Computed values

An O atom (bonded to 1 In and 3 Zn; 3.59 Å from the defect) at an O vacancy (charge +2; the missing O was bonded to 4 Zn; nearest metals Zn at 1.9 Å, Zn at 2.2 Å, Zn at 2.5 Å, Zn at 2.5 Å and Zn at 3.3 Å) in amorphous indium-zinc oxide (1:5 In:Zn) was studied in r2SCAN (remark: such values missed their lab check; a learned potential made the glass), where its ¹⁷O quadrupolar coupling constant C_Q equals -2.18 MHz and its η<sub>Q</sub> equals 0.89.

Pca2₁ ZrO<sub>2</sub> with Sc on 12.5% and W on 6.25% of the cation sites (no applied stress, one SQS realization with cell contents Zr<sub>26</sub>Sc<sub>4</sub>W<sub>2</sub>O<sub>64</sub>) was studied in r2SCAN+rVV10, where its mean Z* of Sc equals 4.09 e, its mean Z* of Zr equals 5.39 e, its mean Z* of W equals 6.71 e and its mean Z* of O equals -2.65 e.

Within HISS, interstitial H near the HfO<sub>2</sub>/GaN(0001) interface (amorphous HfO<sub>2</sub> side of interface 2, 4.6 Å in, GaN N face (000-1), bonds to 1 O when q = +1, to 3 Hf when q = -1) (remark: one site in one model; shallow levels aren't counted) is found to have a stable charge state q at E<sub>F</sub> = E<sub>V</sub> (GaN) of 1 e and a lowest-energy charge state with the Fermi level at the GaN CBM of -1 e.

Within r2SCAN on HSE06 geometries, a technetium-for-hafnium substitution in monoclinic HfO<sub>2</sub> (charge +1, spin 1, about C1 symmetry, nucleus: O with 1 Tc at 1.99 Å and 2 Hf at 2.09 Å, 1.99 Å from the atom with the most spin) is found to have a ¹⁷O quadrupole coupling constant of -3.99 MHz and a local spin population from Voronoi analysis of 0.039 electrons.

Within r2SCAN ΔSCF, a lanthanum-for-zirconium substitution next to a nitrogen-for-oxygen substitution in HfZrO<sub>4</sub> (Pc) (polar orthorhombic phase, Hf and Zr in alternate (001) planes, charge +2, on the O site with 2 Hf at 2.04 to 2.13 Å and 1 Zr at 2.17 Å, atom: O with 1 N at 1.48 Å, 2 Hf at 2.11 to 2.78 Å and 1 Zr at 2.35 Å, 1.5 Å from the defect) (remark: such values missed their lab check) is found to have an O 1s core-level shift relative to the same site in the perfect crystal of 2.66 eV, a ΔE<sub>B</sub>(O 1s) relative to the perfect-crystal O site average of 2.44 eV, an initial-state term of ΔE<sub>B</sub>(O 1s) (defective minus perfect crystal, same site) of 2.65 eV and a final-state term of the O 1s CLS (referenced to the equivalent site in the defect-free bulk) of 0.01 eV.

Within binary-encounter-Bethe (BEB) theory on G0W0 levels//ωB97X-D3(BJ), gaseous SiMeCl (name: chloro(methyl)silicon) (remark: this method missed its lab check) is found to have a total electron ionization (EI) cross-section maximum of 10.4 Å².

Within rev-vdW-DF2, the elementary step TiF<sub>4</sub>(ads) + H(ads) → TiF<sub>3</sub>(ads) + HF(ads) on Al-terminated Al<sub>3</sub>Ti(110) at a precoverage of 17.1 H nm⁻² (in-plane cell area 1.4 nm²) (remark: this method missed its lab check on clean surfaces' barriers; the layer rearranges into a higher form than its reference, and a lower one may exist; the search may have missed a lower arrangement of the layer; the barrier may be too low, as DFT didn't follow the whole path; a lower path may have been missed; a lower minimum lies just before the saddle; only an estimate, as no saddle converged) is found to have an activation barrier with respect to the separately adsorbed reactants of 1.75 eV.

A Zn atom (with a share of the trapped electrons; neighbours O at 1.91, 2.03 and 2.17 Å; nearest metal Zn at 2.55 Å; 1.9 Å from the defect) at an O vacancy holding one H (charge -1; as H on metal; the missing O was bonded to 1 In and 3 Zn; nearest metals Zn at 1.9 Å, Zn at 2.1 Å, Zn at 2.1 Å, In at 2.2 Å and Zn at 3.1 Å) in amorphous indium-zinc oxide (1:3 In:Zn) was studied in HSE06 on r2SCAN geometries (remark: such values missed their lab check; a learned potential made the glass; it may ionize in a larger cell; metals trap two of the electrons, and in HSE06 such forms are almost never as stable as charge +1), where its ⁶⁷Zn quadrupolar coupling constant C_Q equals -25.5 MHz and its η<sub>Q</sub> equals 0.72.

Within rev-vdW-DF2, the band of the O-H stretch of hydrogen-bonded OH bonded to Si (the higher in wavenumber of 2 such; one mode per cell) at the reacting site after the step Hf-O-H* + InMe3 → Hf-O-InMe2* + CH4 (earlier: HfCl4 binds at O-H and loses Cl as HCl, then H2O replaces the grafted group's Cl with OH, releasing HCl (three times)) on alpha-cristobalite SiO<sub>2</sub> (101) surface carrying 4.9 × 10¹⁴ single silanols/cm² (in-plane cell area of 1.6 nm²) (remark: not checked against measurements; the product may have lower forms) is found to have an I<sub>IR</sub> per cell (E ⊥ surface) of 180 km/mol.

Nb_4 cluster on β-Si<sub>3</sub>N<sub>4</sub>(10-10) with 4.5 NH<sub>2</sub> and 4.5 NH groups per nm² (minimum-energy configuration found, non-reacted with the surface) was studied in PBEsol (remark: the same calculation in r2SCAN+rVV10 missed its lab check; rests on an intact structure that is metastable against reacting with the surface; the program warned about an electronic state), where its cohesive energy per atom of the adsorbed cluster, including its bonding to the surface, vs. free atoms (positive = bound) equals 4.74 eV.

An O atom (neighbours Ga at 1.86 Å (which has 5 O), In at 2.15 Å (6 O), In at 2.15 Å (6 O), In at 2.27 Å (6 O)) in amorphous indium-gallium oxide (3:1 In:Ga) (quenched, defect-free, sample ID 6, 1 eV broadening applied, energy calibrant: measured ZnO peak) was studied in r2SCAN with a full core hole (remark: such values missed their lab check; a learned potential made the glass), where its leading-edge position of the O K-edge XAS at σ<sub>abs</sub> = 0.25 Mb equals 532.22 eV, its centroid energy of the O K-edge absorption spectrum between 528 and 548 eV equals 538.87 eV, its O K-edge NEXAFS peak position (1st of 2) equals 534.2 eV and its O K-edge absorption peak energy (2nd of 2 peaks) equals 540.5 eV.

Within rev-vdW-DF2, a 5-atom Mg cluster on bare Si(100), with buckled dimers (p(2×2)) (lowest form found, unreacted with the surface) (remark: the same calculation in r2SCAN+rVV10 missed its lab check; may include a change of the surface itself; an atom lies within the surface; a cluster changed between flat and heaped in this method) is found to have an average adatom–adatom binding energy per atom of the cluster, isolated-adatom reference (positive = attractive) of 0.02 eV and a ΔE for detaching one adatom to infinite separation on the surface of -0.07 eV.

Within r2SCAN with semicore states, an In atom (bonded to 6 O at 2.07 to 2.36 Å) (the higher in coupling of 2 such) in amorphous multicomponent oxide with In, Ga and Zn cations in a mole ratio of 2:3:1 (pristine structure from quench run 6) (remark: such values missed their lab check, which had only other elements; a learned potential made the glass; the sign means little, as η is near 1) is found to have a ¹¹⁵In quadrupolar coupling constant C_Q of -236 MHz.

Within HSE06, Cl on C's site next to interstitial N in 4H-SiC (P63mc) (4H polytype, charge -1, spin 1/2, on the hexagonal site of C, about Cs symmetry, nucleus: C with 4 Si at 1.83 to 1.90 Å, 1.9 Å from the atom with the most spin, mean of 3 alike) is found to have a carbon-13 contact hyperfine coupling of 54.1 MHz, a ¹³C anisotropic hyperfine parameter b (A∥ = a + 2b) of 4.62 MHz, a local spin population from Voronoi analysis of 0.058 electrons, a s-orbital spin population in the atom's PAW sphere of 0.008 electrons and an integrated p spin density inside the atomic PAW sphere of 0.024 electrons.

An Al atom (bonded to 1 Ga at 2.41 Å and 3 As at 2.46 Å; bonded to the added Ga; 3.5 Å into the Al0.25Ga0.75As from the interface) at Ga on As's site (charge -1; spin moment 1 μB; 4.9 Å into the Al0.25Ga0.75As from the interface) in a stack of pseudomorphic Al0.25Ga0.75As on GaAs(001) was studied in PBEsol ΔSCF on HSE06 geometries (remark: atoms' shifts narrowly missed their lab check; one small model of the interface; the alloy is an ordered stand-in; not converged with the cell's size; the frozen core made Al's shifts 12% off in test molecules), where its initial-state (IS) core-level shift ΔE<sub>IS</sub> of Al 2p, with the mean binding energy inside the defect-free Al<sub>0.25</sub>Ga<sub>0.75</sub>As taken as zero equals -0.86 eV and its Al 2p core-level shift due to final-state screening, measured from the interior average of the Al<sub>0.25</sub>Ga<sub>0.75</sub>As with the defect absent equals -0.06 eV.

Within r2SCAN on r2SCAN+rVV10 geometries, a C atom (bonded to 3 H and C) of intact adsorbed butanal on (-111)-oriented monoclinic ZrO<sub>2</sub> after surface hydroxylation (4.5 × 10¹⁴ OH/cm² in bridging sites) (adsorbate coverage of 0.75 per nm²) (remark: a bond of the surface opens) is found to have a ground-state QTAIM charge of C of 0.00 e, a C Bader charge (core-hole state, incl. hole charge) of -1.10 e and a change in adsorbate Bader electron population from the ground state to the core-hole state (overestimates electron transfer) of 0.09.